Simulation summary

r²SCAN gives monoclinic La2AsN (P2_1/m, no. 11) a shear elastic modulus of 30 GPa and a modulus of elasticity of 78 GPa.
HSE06 gives cubic La2NH3 (Pn-3m, no. 224) a net magnetic moment μ of 0.00 μB/atom.